{"formula": "GeTe", "sg": "R3m", "case": "polar rhombohedral structure, in shear on (0001) along [-12-10], other stresses relaxed", "xc": "DFT-r2SCAN", "shortest Ge-Te distance (among the unstrained crystal's neighbours, at the highest stress) [Å]": 2.78, "longest Ge-Te distance (among the unstrained crystal's neighbours, at the highest stress) [Å]": 3.42}